Relaxed structures from a DFT study of the aqueous cleavage of the Si-O bond of SiF-O at a bridgehead of the cage Si(OSiH2O)3SiH (a cluster model of SiO2) by F⁻; 3 further explicit waters

They can include metastable forms and fragments. Learned potentials proposed many of the starting structures.

The products' complex (2 F, 13 H, 9 O and 5 Si atoms, charge -1, singlet), relaxed in B3LYP-D4 in a continuum of water:
29
pbc="F F F"
F -0.245 2.417 -0.982
Si 0.477 2.01 0.513
O -0.945 1.308 1.026
Si -1.398 0.309 2.232
O -0.532 -1.087 2.206
Si 0.567 -2.068 1.517
O 1.94 -1.258 1.187
Si 2.657 -0.093 0.279
O 1.547 0.982 -0.284
O -0.038 -2.684 0.134
Si -1.215 -2.653 -1.013
O -1.323 -1.188 -1.732
F 1.246 1.63 2.03
O -2.679 1.276 -1.747
O 0.762 0.064 -2.779
O 0.809 3.628 0.742
H -2.816 -0.035 2.002
H -1.218 0.93 3.56
H 0.882 -3.159 2.442
H 3.699 0.554 1.097
H 3.247 -0.731 -0.916
H -0.86 -3.709 -1.986
H -2.531 -2.9 -0.389
H -2.368 0.348 -1.72
H -1.892 1.771 -1.445
H 1.268 3.809 1.574
H 1.032 0.56 -1.973
H -0.527 -0.768 -2.173
H 0.453 0.739 -3.403

An intermediate (2 F, 13 H, 9 O and 5 Si atoms, charge -1, singlet), relaxed in B3LYP-D4 in a continuum of water:
29
pbc="F F F"
F 1.842 1.922 0.368
Si 0.422 1.116 -0.188
O 0.992 1.105 -1.753
Si 2.123 0.341 -2.646
O 1.747 -1.266 -2.702
Si 0.518 -2.235 -2.221
O 0.629 -2.486 -0.613
Si 0.434 -1.77 0.861
O 0.817 -0.186 0.771
O -0.902 -1.5 -2.557
Si -1.76 -0.183 -2.033
O -1.118 0.39 -0.655
F -0.42 2.407 0.375
O 1.665 2.066 3.187
O -2.657 0.529 1.625
O -0.737 0.681 3.615
H 3.467 0.464 -2.048
H 2.08 0.892 -4.014
H 0.603 -3.513 -2.926
H 1.383 -2.41 1.792
H -0.961 -1.976 1.298
H -3.139 -0.634 -1.749
H -1.748 0.817 -3.122
H 0.813 1.592 3.314
H 1.811 2.044 2.222
H -3.109 -0.322 1.729
H -2.169 0.451 0.771
H -1.424 0.641 2.905
H -1.202 1.023 4.393

The reactants' complex (2 F, 13 H, 9 O and 5 Si atoms, charge -1, singlet), relaxed in B3LYP-D4 in a continuum of water:
29
pbc="F F F"
F 1.875 -1.866 0.959
Si 0.867 -1.16 -0.048
O 1.426 0.328 -0.347
Si 1.22 1.591 -1.402
O -0.267 1.46 -2.081
Si -1.521 0.471 -2.419
O -2.28 0.089 -1.026
Si -2.181 -0.765 0.373
O -0.587 -1.115 0.654
O -0.932 -0.903 -3.083
Si 0.076 -2.184 -2.883
O 0.811 -2.024 -1.411
F 0.414 1.123 3.253
O -0.25 -1.33 3.737
O -0.893 2.32 1.354
O 2.821 1.182 2.294
H 1.323 2.851 -0.653
H 2.24 1.474 -2.46
H -2.447 1.125 -3.338
H -2.705 0.031 1.489
H -2.9 -2.042 0.203
H -0.713 -3.428 -2.884
H 1.113 -2.161 -3.927
H -0.375 -1.717 2.858
H 0.002 -0.381 3.547
H -0.39 1.858 2.082
H -0.34 3.079 1.121
H 1.897 1.157 2.671
H 2.698 0.937 1.364

An intermediate (2 F, 13 H, 9 O and 5 Si atoms, charge -1, singlet), relaxed in B3LYP-D4 in a continuum of water:
29
pbc="F F F"
F -2.733 1.087 0.211
Si -1.207 0.337 0.254
O -0.482 1.713 1.003
Si 0.928 2.068 1.7
O 2.128 2.225 0.565
Si 2.306 1.918 -1.029
O 1.078 2.597 -1.867
Si -0.522 2.224 -2.113
O -0.897 0.83 -1.391
O 2.303 0.303 -1.276
Si 1.371 -1.003 -0.871
O 0.278 -0.633 0.27
F -1.647 -0.409 1.711
O 0.382 -2.546 2.205
O -1.421 -3.566 0.402
O -2.119 -1.214 -0.576
H 0.81 3.379 2.378
H 1.37 1.037 2.667
H 3.577 2.48 -1.488
H -0.707 2.071 -3.574
H -1.316 3.371 -1.618
H 0.756 -1.52 -2.113
H 2.286 -2.019 -0.305
H -0.8 -3.33 1.136
H -0.067 -2.284 3.021
H 0.34 -1.746 1.623
H -2.166 -4.017 0.827
H -1.968 -1.236 -1.535
H -1.86 -2.118 -0.215

A reactant or product on its own (1 F, 7 H, 6 O and 5 Si atoms, singlet), relaxed in B3LYP-D4 in a continuum of water:
19
pbc="F F F"
F 0.18 -1.635 -3.01
Si 0.095 -0.876 -1.614
O -0.776 -1.783 -0.601
Si -1.382 -1.867 0.934
O -0.91 -0.519 1.744
Si -0.111 0.903 1.669
O -0.776 1.813 0.486
Si -1.095 1.95 -1.119
O -0.617 0.552 -1.86
O 1.448 0.605 1.283
Si 2.484 -0.072 0.204
O 1.596 -0.675 -1.053
H -2.853 -1.9 0.855
H -0.818 -3.055 1.596
H -0.193 1.598 2.949
H -0.314 3.067 -1.678
H -2.546 2.111 -1.314
H 3.388 0.967 -0.318
H 3.201 -1.185 0.848

A reactant or product on its own (2 F, 8 H, 6 O and 5 Si atoms, singlet), relaxed in B3LYP-D4 in a continuum of water:
21
pbc="F F F"
O -0.361 1.634 -0.015
Si 0.671 2.229 1.128
O 1.454 0.891 1.675
Si 1.437 -0.718 1.39
O -0.059 -1.304 1.665
Si -1.66 -1.211 1.342
O -1.889 -1.154 -0.288
Si -1.528 -0.728 -1.78
F -2.2 0.674 -2.137
F -2.238 -1.756 -2.773
O 0.027 -0.707 -2.128
Si 1.622 -0.574 -1.735
O 1.832 -0.994 -0.169
H -0.971 2.225 -0.483
H -0.065 2.857 2.245
H 1.654 3.161 0.539
H 2.395 -1.383 2.268
H -2.228 0.008 1.944
H -2.301 -2.442 1.833
H 2.042 0.822 -1.947
H 2.365 -1.529 -2.573
